First-principles data

HgGa2SeS3 (P1)
functional: r2SCAN
mean Bader basin volume (Hg): 24.7 Å³
mean Bader basin volume (Ga): 13.1 Å³
mean Bader basin volume (Se): 30.7 Å³
mean Bader basin volume (S): 28.1 Å³

Pt$_2$GaAl$_3$ (Pmc2$_1$)
functional: r2SCAN
mean Bader charge (Pt): -3.18 e
mean Bader charge (Ga): 0.44 e
mean Bader charge (Al): 1.97 e

Hf$_3$Au$_2$Ga$_4$ (C2/m)
functional: r2SCAN
plasma frequency: 3.65 eV
rms Fermi velocity: 4.69 ×10⁵ m/s
resistivity times mean free path: 18.6 ×10⁻¹⁶ Ω m²
lowest plasma frequency: 2.89 eV
highest plasma frequency: 4.70 eV
resistivity times mean free path along best axis: 12.6 ×10⁻¹⁶ Ω m²

Sc$_3$Ga$_4$Al$_2$ (C2/m)
functional: r2SCAN
remark: metallic, and in good metals electrons carry most of the heat
bulk over shear modulus: 1.36
longitudinal sound speed: 6.04 km/s
transverse sound speed: 3.68 km/s
mean sound speed: 4.06 km/s
Debye temperature: 464 K
minimum lattice thermal conductivity: 1.1 W/(m K)

LaSbS$_2$Br$_2$ (P2$_1$/c)
functional: r2SCAN+rVV10 shifted to the HSE06 gap
refractive index at long wavelengths: 2.40
electronic permittivity: 5.74
refractive index at 589 nm: 2.55
birefringence at long wavelengths: 0.054
birefringence at 589 nm: 0.072
Abbe number: 12

TaNb$_2$W$_3$Mo$_6$ (Immm)
functional: r2SCAN
electrons per atom (filled shells, Mo 4d): 5.3
band centre from the Fermi level (filled shells, Mo 4d): -2.48 eV

Sc$_6$PdBi$_2$ (P$\bar{6}$2m)
functional: r2SCAN
calculated band gap: 0.00 eV

BiPoBr (P3m1)
functional: r2SCAN+rVV10
mean electron effective mass: 0.15 electron masses

TbY$_3$V$_4$O$_{16}$ (C222)
functional: r2SCAN
hole mass (along b): 3.5 m_e
hole mass (along c): 3.6 m_e
hole mass (along a): 7.0 m_e

LaNiAuAl$_5$ (Imm2)
functional: r2SCAN
unscreened plasma energy of free electrons: 4.66 eV
least unscreened plasma energy over polarisations: 4.35 eV
lowest plasmon: 14.67 eV
sunlight absorbed by an opaque piece: 42 %
daylight through a 10 nm film: 15 %
width of hyperbolic range: 0.00 eV

SrAu4Si2 (Cmmm)
functional: r2SCAN
elastic constant (C44): 37.9 GPa
elastic constant (C55): 16.4 GPa
elastic constant (C66): 44.5 GPa

YNiPdIn (F$\bar{4}$3m)
functional: r2SCAN
states at the Fermi level: 0.55 per eV per atom

Ta$_4$NbW$_5$ (P4/mmm)
functional: r2SCAN
unscreened plasma energy of free electrons: 7.72 eV
least unscreened plasma energy over polarisations: 7.33 eV
plasmonic quality −ε1/ε2 at 633 nm: 0.23
sunlight absorbed by an opaque piece: 35 %
daylight through a 10 nm film: 27 %
width of hyperbolic range: 0.00 eV

Th$_2$AsI$_2$ (P$\bar{3}$m1)
functional: r2SCAN+rVV10
states at Fermi level with spin-orbit coupling: 0.40 per eV per atom

SrPdSn2 (R-3m)
functional: r2SCAN
bulk modulus: 56 GPa

sodium hexabromorhenate(IV) (R$\bar{3}$)
functional: r2SCAN+rVV10
nearest neighbours (Re–Br): 2.53 Å
nearest neighbours (Na–Br): 2.91 Å